Simulation summary

| Compound | Space group | Case | Theory | Remark | Result |
|---|---|---|---|---|---|
| the second intermediate in the aqueous cleavage of the Ti-O bond of Ti(OH)3-OTi(OH)3 (a cluster model of TiO2) by NH3 | - | 3 further explicit waters, etchant at 1 mol/L, a path on which the metal first binds the new group; at this point: with the bond whole and a new group other than water on the metal | ωB97M-V/SMD//B3LYP-D4 | - | Wiberg bond order between the central Ti and the leaving O 0.47; net atomic charge of the titanium centre from intrinsic atomic orbitals 1.51 e; partial charge on the leaving oxygen from intrinsic atomic orbital analysis -0.80 e; WBI(Ti–N, new bond) 0.36 |
| CH$_{3}$CH(CH)NCHCNC(CH$_{2}$)CH$_{2}$_ads on nickel (111) | - | - | rev-vdW-DF2 | - | net atoms-in-molecules (AIM) charge of the adsorbate -1.21 e; ΔWF on adsorption, 1.32 nm² per adsorbate -0.93 eV; highest adsorbate normal-mode frequency (harmonic approximation) 3081 cm-1 |
| amorphous InGaZnO4 of low density (5.53 g/cm³) | - | Ga atom (bonded to 4 O; 3.93 Å from the defect) at interstitial H (charge +1; as a hydroxyl; nearest metals Ga at 2.3 Å, Zn at 2.6 Å, Zn at 2.9 Å, Zn at 3.6 Å and Zn at 3.6 Å) | r2SCAN meta-GGA | such values missed their lab check; a learned potential made the glass; includes a lasting rearrangement of the glass | C_Q(⁷¹Ga) 17.0 MHz; electric field gradient asymmetry parameter 0.70 |
| bare Ir(111) | - | C atom (in C14H17Ru; bonded to H and C, and to 2 Ir of the surface) of reacted Ru(EtCp)2 (split into C14H17Ru (on Ir) and H (on Ir)), coverage 0.98 per nm² | RPBE ΔSCF on r²SCAN+rVV10 geometries | its lab check passed, but had no case like this; other products may be lower | C 1s core-electron binding energy (CEBE) from E$_{F}$ on a scale anchored to one measured line 283.72 eV |
| bare Ru(0001) | - | intact adsorbed MoF6, coverage 0.99 per nm² | r²SCAN on r²SCAN+rVV10 geometries | at best metastable, as a reacted form is lower | work function of the adsorbate-covered surface 6.11 eV |
| cristobalite-like GeSe$_{2}$ | I$\bar{4}$2d, tetragonal | point defect $\mathrm{C_{i}}$, Δμ$_{i}$ = 0 for all elements, relative to the elemental phases | rev-vdW-DF2 with HSE06 band edges | a lower state may be missing; not checked against measurements | formation energy with the Fermi level at midgap 2.76 eV; thermodynamically stable charge state at E$_{F}$ = E$_{VBM}$ + E$_{g}$/2 0.00 e |
| the gas-phase reaction BiMe2(OMe) → BiMe2 + OMe | - | - | CCSD(T)//PBE0-D3(BJ) | not checked against measurements | reaction enthalpy for bond cleavage at 298 K 254.6 kJ/mol |
| gaseous Rh(EtCp)(CO)2 | - | - | PBE0-D3(BJ) | - | dipole moment 3.12 D; HOMO energy, E$_{HOMO}$ -5.93 eV; computed ΔE$_{HOMO}$-LUMO 4.93 eV; zero-point vibrational energy 414.0 kJ/mol; S°_298 464 J/(mol K); strongest IR band position (harmonic) 2139 cm-1 |
| the gas-phase dissociative electron attachment e⁻ + Pt(MeCp)Me3 → Pt(MeCp)Me2⁻ + CH3 | - | - | PBE0-D3(BJ)//ωB97X-D3(BJ) | not checked against measurements | thermochemical onset at 0 K 0.67 eV |
| non-crystalline In-Zn oxide of metal composition In:Zn = 2:1 | - | In atom (neighbours O at 2.06, 2.08, 2.10, 2.19 and 2.23 Å; nearest metal Zn at 3.20 Å; 4.65 Å from the defect) at an O vacancy (charge +1; the missing O was bonded to 1 In and 3 Zn; nearest metals Zn at 1.9 Å, Zn at 2.4 Å, In at 2.4 Å, Zn at 2.5 Å and In at 3.3 Å) | LAK on r²SCAN geometries | a learned potential made the glass; this form is never the stable one in HSE06 | N$_{s}$↑ − N$_{s}$↓ in the atom's PAW sphere -0.002 electrons; p-orbital spin population in the atom's PAW sphere -0.002 electrons; on-site d spin population (PAW sphere) 0.000 electrons |
| WSi$_{2}$ | I4/mmm, tetragonal | In dissolved, element-rich limits at μ$_{i}$ = μ$_{i}$(pure element) or where a vacancy formation energy reaches zero, other compounds neglected | r2SCAN meta-GGA | not checked against measurements; may not be converged with the cell's size; a lower, disordered structure isn't counted; this route is in doubt | equilibrium activation energy for diffusion by the interstitial mechanism, relative to its most stable site (W-rich limit) 8.54 eV; equilibrium activation energy for diffusion by the interstitial mechanism, relative to its most stable site (Si-rich limit) 8.07 eV |
| β-Si3N4(0001) with 6.0 NH2 and 6.0 NH per nm² | - | band of the rock of CH3 bonded to C (the lower in wavenumber of 2 such; 2 modes per cell) at the reacting site after the step N-H* + Hf(MeCp)2Me(OMe) → N-Hf(MeCp)2(OMe)* + CH4, 1.5 nm² cell | r²SCAN+rVV10 | such values missed their lab check in r2SCAN+rVV10; the product may have lower forms | minimum harmonic wavenumber among the band's modes 987 cm-1; upper end of the band's harmonic frequency range 993 cm-1 |
| Al/Rh-terminated RhAl(110) with adsorbed RhF | - | - | RPBE//rev-vdW-DF2 | the same calculation in rev-vdW-DF2 missed its lab check | reaction energy of formation from solid rhodium, gaseous HF and gaseous H$_{2}$ 0.67 eV |
| interstitial O in amorphous Ga-Zn-O with an Ga/Zn atomic ratio of 1/5 | - | site optimized at q = 0 to a peroxide unit, with Zn neighbors 2.03 and 2.04 Å from one O and 1.90 and 2.16 Å from the other | HSE06 hybrid DFT | a learned potential made the glass; not checked against measurements, and a related check on crystals missed; a single hole may be bound too weakly; one site in one model | (0/1-) CTL below the CBM 1.28 eV; (1-/2-) CTL below the CBM 1.47 eV; (0/1-) CTL above the VBM 1.25 eV; (1-/2-) CTL above the VBM 1.06 eV |
| zinc-blende GaAs | F$\bar{4}$3m, cubic | point defect $\mathrm{F_{As}}$, charge +1, spin 1/2, about Cs symmetry, nucleus: F with 2 Ga at 2.04 to 2.05 Å, part of the defect, 3.13 Å from the atom with the most spin | HSE06 hybrid DFT | this charge is never the stable one; in a test radical the isotropic part was over 25% off the all-electron value | ¹⁹F principal hyperfine coupling constant (smallest in magnitude) 460 MHz; ¹⁹F hyperfine A-tensor eigenvalue with the second-largest absolute value 464 MHz; largest-magnitude principal value of the ¹⁹F hyperfine tensor 539 MHz; core-polarisation correction to a$_{iso}$(¹⁹F) -5.75 MHz |
| monoclinic ZrO$_{2}$ | - | point defect $\mathrm{Pd_{i}}$ | DD-RSH-CAM | a lower state may be missing; a further charge may be stable; the carriers may be the host's own; a charge may not be stable; this method missed its lab check | most positive stable charge state 4 e |